hydroxylated anatase TiO2(001), with 4.7 terminal OH per nm², C atom (bonded to 2 H, O and C) of intact adsorbed BuOH, coverage 0.78 per nm² | r²SCAN+rVV10 (remark: the real surface's full reconstruction is left out) | C-H bond distance: 1.09 angstrom | C-O bond distance: 1.45 angstrom | C-C bond distance: 1.51 angstrom | height along the surface normal, measured from the adsorbate-free slab's topmost heavy atom: 1.6 angstrom
uncovered (110) face of molybdenum, C atom (bonded to H, 2 C and Ni) of intact adsorbed NiCp2, coverage 0.89 per nm² | r²SCAN+rVV10 (remark: partly dissociated, with a bond stretched by over 18%; at best metastable, as a reacted form is lower) | C-H bond distance: 1.09 angstrom | minimum C–C bond length: 1.44 angstrom | length of the longest carbon–carbon bond: 1.45 angstrom | C-Ni bond distance: 1.97 angstrom | height along the surface normal, measured from the adsorbate-free slab's topmost heavy atom: 3.2 angstrom
hydroxylated m-HfO₂(-111) with 2.3 terminal OH, 2.3 bridging OH and 2.3 H₂O per nm², C atom (bonded to 3 H and C; one of 4 alike) of intact adsorbed Hf(NEtMe)4, coverage 0.76 per nm² | r²SCAN+rVV10 (remark: at best metastable, as a reacted form is lower; a bond of the surface opens) | C-H bond distance: 1.09 angstrom | C-C bond distance: 1.53 angstrom | height along the surface normal, measured from the adsorbate-free slab's topmost heavy atom: 4.6 angstrom
α-cristobalite SiO2(101) with 4.9 single silanols per nm², C atom (in C2H6ClO3Si; bonded to 3 H and Si) of the adsorbed product of the step O-SiMe2Cl* + O3 → O-SiMeCl(OOOMe)* (earlier: SiMe2Cl2 binds at O-H and loses Cl as HCl), coverage 0.61 per nm² | r²SCAN+rVV10 (remark: the product may have lower forms) | C-H bond distance: 1.09 angstrom | C-Si bond distance: 1.83 angstrom | height along the surface normal, measured from the adsorbate-free slab's topmost heavy atom: 1.6 angstrom